CuGe2As3 in Imm2; r2SCAN meta-GGA (remark: doubtful: the average over energy may be far from the value at the Fermi level itself, and can even change the other way); N(E) within ~0.2 eV of EF 0.090 states/eV per atom
Al4 Co1 Cu1 Rh2 in R3̄m; PET-OMat-S (machine-learned potential); polycrystalline shear modulus in the Voigt-Reuss-Hill approximation 33.79 GPa; Young's modulus E in the Hill approximation 94.84 GPa; c11 267.7 GPa; c12 129.2 GPa; c13 96.02 GPa; c33 297.1 GPa
Al6 Co1 Cu2 Ir1 in P3m1, +6.75% shear strain between [0001] and [1-100]; GGA-PBEsol; N(E) within ~0.2 eV of EF 0.268 states/eV per atom; total energy per atom referenced to zero strain 17.19 meV atom⁻¹; shear stress τ 5.388 GPa
Ni8CuAu3 in P-6m2, at 6 GPa; GAM; N(E) within ~0.4 eV of EF 1.475 states/eV per atom; spin polarisation in the vicinity of the Fermi level -70.93 %; largest single-site spin moment (m_max) 0.602 μB